First-principles data

crystal & space group & case & method & net spin moment [μB per atom] \\
\hline
cubic NbCoNiAl & F$\bar{4}$3m & -1% uniaxial strain along [111] & r²SCAN & 0.41 \\